DFT results

Cr2VMoO6 [R3], at 300 K by r2SCAN+U -> frequency below which phonons contribute 50% of κ_L in 100 nm grains 119 cm-1, frequency below which phonons contribute 90% of κ_L in 100 nm grains 270 cm-1
CrV3Se6 [P-1], at 300 K by DFT-r2SCAN -> frequency below which phonons contribute 50% of κ_L in 100 nm grains 56 cm-1, frequency below which phonons contribute 90% of κ_L in 100 nm grains 149 cm-1
titanium iodate [#2], absolute temperature 300 K by r2SCAN+rVV10 -> frequency below which phonons contribute 50% of κ_L in 100 nm grains 59 cm-1, frequency below which phonons contribute 90% of κ_L in 100 nm grains 333 cm-1
FeVF6 [#148], absolute temperature 300 K by r2SCAN+U -> frequency below which phonons contribute 50% of κ_L in 100 nm grains 93 cm-1, frequency below which phonons contribute 90% of κ_L in 100 nm grains 307 cm-1
rock-salt strontium monosulfide [#225], absolute temperature 600 K by r2SCAN+rVV10 -> frequency below which phonons contribute 50% of κ_L in 100 nm grains 90 cm-1, frequency below which phonons contribute 90% of κ_L in 100 nm grains 150 cm-1
SrPO3F [P21/c], at 300 K by DFT-r2SCAN -> frequency below which phonons contribute 50% of κ_L in 100 nm grains 60 cm-1, frequency below which phonons contribute 90% of κ_L in 100 nm grains 164 cm-1
Mg2SnSiAs4 [#82], absolute temperature 300 K by r2SCAN+rVV10 -> frequency below which phonons contribute 50% of κ_L in 100 nm grains 58 cm-1, frequency below which phonons contribute 90% of κ_L in 100 nm grains 132 cm-1
Cu3MnSe2S2 [C2], at 300 K by DFT-r2SCAN -> frequency below which phonons contribute 50% of κ_L in 100 nm grains 41 cm-1, frequency below which phonons contribute 90% of κ_L in 100 nm grains 103 cm-1
manganese orthostannate [#74], absolute temperature 600 K by r2SCAN+U -> frequency below which phonons contribute 50% of κ_L in 100 nm grains 75 cm-1, frequency below which phonons contribute 90% of κ_L in 100 nm grains 216 cm-1
SrTiGe2O7 [#5], absolute temperature 300 K by DFT-r2SCAN -> frequency below which phonons contribute 50% of κ_L in 100 nm grains 96 cm-1, frequency below which phonons contribute 90% of κ_L in 100 nm grains 309 cm-1
CoCrS3 [#11], absolute temperature 300 K by DFT-r2SCAN -> frequency below which phonons contribute 50% of κ_L in 100 nm grains 104 cm-1, frequency below which phonons contribute 90% of κ_L in 100 nm grains 203 cm-1
double perovskite Ba2CaTeO6, absolute temperature 600 K by DFT-r2SCAN -> frequency below which phonons contribute 50% of κ_L in 100 nm grains 79 cm-1, frequency below which phonons contribute 90% of κ_L in 100 nm grains 291 cm-1
Ga2VO4 [Imma], at 300 K by r2SCAN+U -> frequency below which phonons contribute 50% of κ_L in 100 nm grains 112 cm-1, frequency below which phonons contribute 90% of κ_L in 100 nm grains 257 cm-1
RbSm2CuS4 [Cmcm], at 300 K by DFT-r2SCAN -> frequency below which phonons contribute 50% of κ_L in 100 nm grains 53 cm-1, frequency below which phonons contribute 90% of κ_L in 100 nm grains 105 cm-1
Ba4FeTi2O10 [#64], absolute temperature 300 K by r2SCAN+U -> frequency below which phonons contribute 50% of κ_L in 100 nm grains 68 cm-1, frequency below which phonons contribute 90% of κ_L in 100 nm grains 365 cm-1
CaGa2S4 [Fddd], at 300 K by DFT-r2SCAN -> frequency below which phonons contribute 50% of κ_L in 100 nm grains 50 cm-1, frequency below which phonons contribute 90% of κ_L in 100 nm grains 112 cm-1
Cu3AsSeS3 [#8], absolute temperature 300 K by DFT-r2SCAN -> frequency below which phonons contribute 50% of κ_L in 100 nm grains 45 cm-1, frequency below which phonons contribute 90% of κ_L in 100 nm grains 93 cm-1
CaY2Se4 [#74], absolute temperature 600 K by r2SCAN+rVV10 -> frequency below which phonons contribute 50% of κ_L in 100 nm grains 58 cm-1, frequency below which phonons contribute 90% of κ_L in 100 nm grains 144 cm-1
RbKCd2P2 [#164], absolute temperature 300 K by r2SCAN+rVV10 -> frequency below which phonons contribute 50% of κ_L in 100 nm grains 64 cm-1, frequency below which phonons contribute 90% of κ_L in 100 nm grains 145 cm-1
kyanite-type Al2GeO5, absolute temperature 600 K by DFT-r2SCAN -> frequency below which phonons contribute 50% of κ_L in 100 nm grains 112 cm-1, frequency below which phonons contribute 90% of κ_L in 100 nm grains 291 cm-1
Ba4Te3Se [#47], absolute temperature 600 K by r2SCAN+rVV10 -> frequency below which phonons contribute 50% of κ_L in 100 nm grains 47 cm-1, frequency below which phonons contribute 90% of κ_L in 100 nm grains 82 cm-1
Ba2Sb2O7 [#74], absolute temperature 300 K by DFT-r2SCAN -> frequency below which phonons contribute 50% of κ_L in 100 nm grains 79 cm-1, frequency below which phonons contribute 90% of κ_L in 100 nm grains 309 cm-1
potassium metaperiodate [#88], absolute temperature 300 K by DFT-r2SCAN -> frequency below which phonons contribute 50% of κ_L in 100 nm grains 45 cm-1, frequency below which phonons contribute 90% of κ_L in 100 nm grains 125 cm-1
NiMnP2O7 [#5], absolute temperature 300 K by r2SCAN+U -> frequency below which phonons contribute 50% of κ_L in 100 nm grains 147 cm-1, frequency below which phonons contribute 90% of κ_L in 100 nm grains 427 cm-1
NaBa4Sb3O12 [#229], absolute temperature 600 K by DFT-r2SCAN -> frequency below which phonons contribute 50% of κ_L in 100 nm grains 63 cm-1, frequency below which phonons contribute 90% of κ_L in 100 nm grains 273 cm-1
AgCrTiS4 [#24], absolute temperature 300 K by DFT-r2SCAN -> frequency below which phonons contribute 50% of κ_L in 100 nm grains 50 cm-1, frequency below which phonons contribute 90% of κ_L in 100 nm grains 169 cm-1
half-Heusler TiIrAs, absolute temperature 300 K by DFT-r2SCAN -> frequency below which phonons contribute 50% of κ_L in 100 nm grains 93 cm-1, frequency below which phonons contribute 90% of κ_L in 100 nm grains 161 cm-1
Zr3O3N2 [#8], absolute temperature 300 K by DFT-r2SCAN -> frequency below which phonons contribute 50% of κ_L in 100 nm grains 96 cm-1, frequency below which phonons contribute 90% of κ_L in 100 nm grains 255 cm-1
Ba4Mn3ScO12 [R-3m], at 600 K by r2SCAN+U -> frequency below which phonons contribute 50% of κ_L in 100 nm grains 62 cm-1, frequency below which phonons contribute 90% of κ_L in 100 nm grains 243 cm-1
aluminium trifluoride [#129], absolute temperature 600 K by DFT-r2SCAN -> frequency below which phonons contribute 50% of κ_L in 100 nm grains 112 cm-1, frequency below which phonons contribute 90% of κ_L in 100 nm grains 453 cm-1
CsEr6CI12 [#148], absolute temperature 600 K by r2SCAN+rVV10 -> frequency below which phonons contribute 50% of κ_L in 100 nm grains 21 cm-1, frequency below which phonons contribute 90% of κ_L in 100 nm grains 62 cm-1
HfGeS3 [#62], absolute temperature 600 K by r2SCAN+rVV10 -> frequency below which phonons contribute 50% of κ_L in 100 nm grains 63 cm-1, frequency below which phonons contribute 90% of κ_L in 100 nm grains 118 cm-1